First-principles data

When the (11-20) surface of SrAgCu (space group P-6m2) (6.7 Å film) is calculated with PBEsol, the surface energy is 0.9 J/m².

We ran r2SCAN on a neutral Sb antisite on the Cu site (Sb_Cu) (site 1 of 11) in Cu11Sb3 (space group Pm, monoclinic) (supercell size: 28 atoms, chemical potential limit: Cu-rich) and found that its formation energy is 1.6 eV.

When a Fe substitutional on Al (Fe_Al) (site 3 of 5) in ordered In0.5Al2.5N2P (space group Cm, monoclinic) (1 out of 15) is calculated with HSE06 (remark: doubtful: it includes the strain energy of another functional's geometry), the substitution energy is 1.4 eV.

We ran PBEsol on an Ag substitutional on Y (Ag_Y) in fergusonite NbO4Y (1 out of 8) and found that its substitution energy is 11.6 eV.

When a (010)-oriented Cd2MgS3 surface (space group Cmc21, orthorhombic) (3.5 Å thin film) is calculated with HSE12s, the calculated band gap is 3.6 eV.

When a neutral In-on-Ca antisite in Ca3CoIn3Sn2 (space group P-62m) (27-atom cell, from the pure elements) is calculated with PBEsol, the formation energy is 1.0 eV.

We ran HISS on a (10-11)-oriented In2Ti3 surface (space group R-3m, rhombohedral) (3.9 Å thin film) and found that its net magnetic moment is 0.8 μB per atom.

When the (110) surface of FrRbMnF6 (space group F-43m) (12.5 Å film) is calculated with HISS, the largest spin moment on one atom is 2.682 μB.

When AlMo5Nb6 (space group Immm, orthorhombic) is calculated with PBEsol, the formation energy is -0.1 eV per atom.

When IrMgPtTi (space group I-4m2, tetragonal) is calculated with r2SCAN, the lattice constant a is 4.164 Å and the lattice constant c is 6.924 Å.

We ran PBEsol+DMFT on TiSi2-type Al2Ru and found that its largest lasting moment of a d shell in the paramagnet is 0.000 μB and its largest instantaneous moment of a d shell is 1.404 μB.

We ran r2SCAN on a (11-20)-oriented ordered AlP0.5As0.5 surface (space group R-3m, rhombohedral) (5.4 Å thin film) and found that its work function is 4.6 eV.

When a neutral In antisite on the Sr site (In_Sr) (17-fold site) in Ag2In9Sr3 (space group C2/m, monoclinic) (28-site supercell, all Δμ = 0 relative to the elemental phases) is calculated with r2SCAN, the formation energy is 2.3 eV.

We ran PBEsol on Cu2P2Th (space group P-3m1, trigonal) and found that its formation energy is -0.8 eV per atom.

When a (010)-oriented MnPt2Zn8 surface (space group Immm, orthorhombic) (3.5 Å thin film) is calculated with PBEsol (remark: not the ground state), the surface energy is 1.1 J/m².

When a neutral Sr antisite on the Ba site (Sr_Ba) in ordered Ba0.5Sr0.5Al2 (space group F-43m, cubic) (24-site supercell, all Δμ = 0 relative to the elemental phases) is calculated with LAK (remark: doubtful: it includes the strain energy of another functional's geometry), the formation energy is -0.4 eV.